Simulation summary

* SiC in C2, neutral Si vacancy (site 2 of 3), 30-atom cell: GFN1-xTB (tight binding) DOS near E_F (about ±0.4 eV) 0.105 states/eV per atom
* ThSc3As4 in Pm-3m: rev-vdW-DF2 DOS near E_F (about ±0.4 eV) 0.316 states/eV per atom
* selenium (Se) in #221: DFT (PBEsol) DOS near E_F (about ±0.4 eV) 0.510 states/eV per atom
* hafnium tantalum ruthenium oxide HfTaRu₂O₈ in #12: r2SCAN meta-GGA DOS near E_F (about ±0.4 eV) 0.344 states/eV per atom, spin polarisation in the vicinity of the Fermi level -88.42 %, maximum atom-resolved spin moment 1.165 μB
* In3Al3N4P2 in P3m1, Ge substituting for Al (next to 3 N), 16.7% Ge: r2SCAN meta-GGA DOS near E_F (about ±0.4 eV) 0.098 states/eV per atom
* Ge₂Si₃C₃Sn₂ in #156, neutral antisite C on the Si sublattice (C_Si) (site 3 of 3), 30-atom simulation cell: PBE+D3(BJ) DOS near E_F (about ±0.4 eV) 0.076 states/eV per atom
* intermetallic Cd₅AgIn₂ in #139: vdW-DF-C09 DOS near E_F (about ±0.4 eV) 0.342 states/eV per atom
* CoRuNi3Si10 in Imm2: DFT-LDA DOS near E_F (about ±0.4 eV) 0.228 states/eV per atom, ΔH_mix relative to Co₂Ni₃Si₁₀ (Immm) and Ru₂Ni₃Si₁₀ (Immm) 0.280 meV/atom
* intermetallic TiTa₂Al₉ in #12: DFT-LDA DOS near E_F (about ±0.4 eV) 0.264 states/eV per atom
* lanthanum nickel germanide LaNi₂Ge₂ in #139: DFT (PBEsol) DOS near E_F (about ±0.4 eV) 0.740 states/eV per atom
* bct tin in #139, substitutional Pb impurity (Pb_Sn), 6.25% Pb-doped: DFT (PBEsol) (remark: doubtful) DOS near E_F (about ±0.4 eV) 0.505 states/eV per atom
* W₂GeSi₃ in #10: DFT (PBEsol) DOS near E_F (about ±0.4 eV) 0.162 states/eV per atom
* L11 PtCu in R-3m, Ag substituting for Cu, 25% Ag: LAK DOS near E_F (about ±0.4 eV) 0.441 states/eV per atom
* FeS, sheet: DFT (PBE) DOS near E_F (about ±0.4 eV) 0.529 states/eV per atom
* Nb₂CN in #164, neutral vacancy on the C sublattice (V_C), 36-atom simulation cell, +2% equibiaxial strain parallel to (0001): DFT (PBEsol) DOS near E_F (about ±0.4 eV) 0.439 states/eV per atom
* Hf₄C₃N in #221: DFT (PBE) DOS near E_F (about ±0.4 eV) 0.174 states/eV per atom, Voigt–Reuss–Hill shear modulus 191.6 GPa, isotropic Young's modulus in the Voigt–Reuss–Hill (VRH) scheme 457.4 GPa, Hill-averaged Poisson ratio 0.193, polycrystalline longitudinal sound velocity 6.270 km/s, transverse sound velocity v_t of the polycrystalline aggregate 3.865 km/s